Computed values

| Crystal | Symmetry | System | Functional | Result |
|---|---|---|---|---|
| Sc2InGaO6 | #164 | - | rev-vdW-DF2 | calculated band gap 2.2 eV |
| ordered Sn0.5Si0.5C | #25 | - | rev-vdW-DF2 | N(E) within ~0.2 eV of E_F 0.341 states/eV per atom |
| La3Pt3As4 | I-43d | - | DFT-PBEsol | volume 22 Å³/atom |
| SnGeSb2Te5 | #1 | P1 order with 56% unlike pairs | DFT-PBEsol | volume 31 Å³/atom |